Compound & Space group & Case & Functional & Remark & Specific surface energy [J m-2] \\
\hline
Bi$_3$CaO$_6$ & R-3 & (01-12) surface plane & r2SCAN meta-GGA & perhaps lowered by a distortion & 0.3 \\
CaV$_2$O$_6$ (calcium metavanadate) & C2/m & (100) surface plane & r2SCAN meta-GGA & - & 0.6 \\
BeB$_2$CN$_4$ & Cm & (001) surface plane & r²SCAN+rVV10 & - & 0.2 \\
MoTa & P4/nmm & (114) surface plane & r2SCAN meta-GGA & - & 3.2 \\
RhPS & P213 & (210) surface & r²SCAN+rVV10 & - & 2.0 \\
Sn$_4$Sb & P-3m1 & (0001) surface plane & r2SCAN meta-GGA & - & 0.1 \\
MgSi3P2 & I-4m2 & (100) surface & r2SCAN meta-GGA & - & 1.1 \\
GaIn$_2$Mg$_5$ & I4/mcm & (301) surface plane & DFT-LDA & - & 0.7 \\
AuHf$_2$C & P6$_3$/mmc & (10-12) surface plane & r2SCAN meta-GGA & - & 1.9 \\
IrCaSi$_2$P & I4mm & (110) surface plane & DFT (PBEsol) & - & 1.4 \\
Nb$_2$AlNa$_3$O$_6$ & R-3m & (10-14) surface plane & r2SCAN meta-GGA & - & 1.4 \\
InMgAc$_2$ & Fm-3m & (331) surface plane & DFT (PBEsol) & - & 0.8 \\
Dy$_{3}$PbC(110) slab & #221 & - & r2SCAN meta-GGA & - & 1.3 \\
Rb2MnZr3O2F12 & Imm2 & (013) surface & r²SCAN+U+rVV10 & - & 0.5 \\
Cu$_7$S$_3$Cl$_4$ & Cm & (40-1) surface plane & r2SCAN meta-GGA & - & 0.2 \\
CrN2H2 & P63/mmc & (0001) surface, no spin & r²SCAN+rVV10 & - & 0.2 \\